cubic CuFe₅O₈ (space group F-43m) was studied in r²SCAN+U, where its rms displacement along one axis at 298 K (Cu) equals 0.091 Å, its rms displacement along one axis at 298 K (Fe) equals 0.071 Å and its rms displacement along one axis at 298 K (O) equals 0.074 Å.

Within r²SCAN, D022 vanadium trialuminide is found to have a rms displacement along one axis at 298 K (V) of 0.056 Å and a rms displacement along one axis at 298 K (Al) of 0.069 Å.